Computed values

[DFT (LDA)] t-ZrO₂, substitutional nitrogen impurity at the oxygen site, 12.5% N substitution: calculated largest eigenvalue gap in the neighborhood of the Fermi level = 1.478 eV, calculated E_gap (HOMO-LUMO) = 0.260 eV; vs experimental value: undoped ZrO2 (tetragonal, P42/nmc): band gap 5.8 eV
[DFT-r2SCAN] Cd₃SSeTe (space group P3m1): calculated largest eigenvalue gap in the neighborhood of the Fermi level = 0.294 eV, calculated E_gap (HOMO-LUMO) = 0.294 eV
[DFT-PBE] alpha-CaF₂, substitutional silicon impurity at the calcium site, 1 out of 8: calculated largest eigenvalue gap in the neighborhood of the Fermi level = 4.826 eV, calculated E_gap (HOMO-LUMO) = 4.826 eV; vs experimental value: undoped CaF2 (Fm-3m): band gap 12.0 eV (approximate value)
[DFT (LDA)] ScInAl₂N₄ (scandium indium aluminum nitride) (space group I4̄), substitutional cadmium impurity at the aluminum site (site 1 of 2), biaxial ε_∥ = -1% on (001), 25% Cd: calculated largest eigenvalue gap in the neighborhood of the Fermi level = 1.748 eV, calculated E_gap (HOMO-LUMO) = 0.000 eV
[DFT-HSE06] PbSnTe2 (space group P-1): calculated largest eigenvalue gap in the neighborhood of the Fermi level = 0.801 eV, calculated E_gap (HOMO-LUMO) = 0.801 eV
[HSE03] zinc-blende AlN: calculated largest eigenvalue gap in the neighborhood of the Fermi level = 4.306 eV, calculated E_gap (HOMO-LUMO) = 4.306 eV; vs experimental value: band gap 5.34 eV (zinc blende, indirect)
[HSE06@PBE] MgF₂ (magnesium fluoride) (space group Imma), neutral fluorine vacancy (2-fold site), 24-atom supercell: calculated largest eigenvalue gap in the neighborhood of the Fermi level = 5.927 eV, calculated E_gap (HOMO-LUMO) = 1.533 eV, net spin magnetisation per cell = 1 μB, largest local magnetic moment (spin contribution) = 0.057 μB; vs experimental value: undoped MgF2 (P42/mnm): band gap 12.0 eV
[HSE06+D3(BJ)] Ga₄Se₃S (space group P3m1), +2% biaxial strain in the (0001) plane: calculated largest eigenvalue gap in the neighborhood of the Fermi level = 1.310 eV, calculated E_gap (HOMO-LUMO) = 1.310 eV